First-principles data

DFT-r2SCAN run on Rh (space group Fm-3m), interstitial hydrogen, supercell with 108 lattice sites finished: q_Bader(H) = -0.08 e, minimum H-Rh distance = 1.94 Å, number of atoms in the first coordination shell around H = 6, relaxation volume = 2.5 Å^3, one-third of the trace of the elastic dipole tensor = 4.4 eV
DFT-r2SCAN run on Ga2O3 (space group C2/m), cleavage fracture along a (100) sheet of H_i defects, β-gallia-type structure, axes b < c < a, β = 104°, 11.29 H per nm² or 2 per primitive cell of the plane, neutral cell, cut between atomic planes 1.83 Å apart, with O outermost on both sides, with H in the crystal before cleaving (remark: the guests' form in the crystal is probably only metastable) finished: H QTAIM charge (lower of 2 unique values) = -0.14 e, H QTAIM charge (higher of 2 unique values) = 0.12 e, nearest-neighbor H-H distance = 0.740 Å, expansion perpendicular to the sheet = 0.35 Å
DFT-r2SCAN run on one H atom captured in an O vacancy in a-InGaZnO_x (In:Ga:Zn = 10:1:1), charge: 0, H–Ga bond: 1.56 Å, nearest O to H: 2.81 Å (remark: a learned potential made the glass) finished: Bader atomic charge of H = -0.39 e
DFT-r2SCAN run on an O vacancy holding one H in amorphous In-Hf oxide (In:Hf = 5:1), charge 0, with H bonded to In at 1.88 Å, In at 1.98 Å, and 2.45 Å from the nearest O (remark: a learned potential made the glass) finished: Bader atomic charge of H = -0.48 e
DFT-r2SCAN run on CoSi (space group P213), one H atom captured by the Co monovacancy, hydrogen with 2 Co and 1 Si in its coordination shell finished: q_Bader(H) = -0.19 e, Bader atomic volume of hydrogen = 3.4 Å^3